Computed values

PrAuSn [No. 194] by r²SCAN → CIELAB lightness L* 74, color coordinate a* 1, b* coordinate in CIELAB colour space 10, CIELAB chroma C* 10
ZnCrN2 [No. 122] by r²SCAN → CIELAB lightness L* 61, color coordinate a* 2, b* coordinate in CIELAB colour space 5, CIELAB chroma C* 5
SrCaAgIn [No. 216] by r²SCAN → CIELAB lightness L* 72, color coordinate a* -8, b* coordinate in CIELAB colour space -8, CIELAB chroma C* 11
Ba3PdPt [No. 12] by r²SCAN → CIELAB lightness L* 67, color coordinate a* -2, b* coordinate in CIELAB colour space 3, CIELAB chroma C* 3